*CH2NC(CH3)NC → *CHNC(CH3)NC + *H over Ru(0001) by rev-vdW-DF2 → C-H separation at the saddle point for the dissociating bond 1.59 Å, magnitude of the TS imaginary frequency with the slab atoms held fixed 808 cm⁻¹, net atomic Bader charges summed over the adsorbate in the transition state -0.90 e, ΔE_ZPE‡ for the forward reaction -0.15 eV